Computed values

Within RPBE on rescaled PBEsol geometries, a kink in the [011]-directed step bounding the (100) terrace of Al (space group Fm-3m, #225) (using the kinked (11 -2 1) surface without reconstruction, kink separation 8.5 Å, terraces of width 10.4 Å) (remark: the same calculation in r2SCAN+rVV10 missed its lab check; not converged with the slab's thickness or the k-mesh) is found to have a kink creation energy of 104 meV, an estimated mean kink–kink distance for noninteracting thermal kinks at T = 25 °C of 8.4 nm, an estimated mean kink–kink distance for noninteracting thermal kinks at T = 200 °C of 2.1 nm and an estimated mean kink–kink distance for noninteracting thermal kinks at T = 400 °C of 1.1 nm.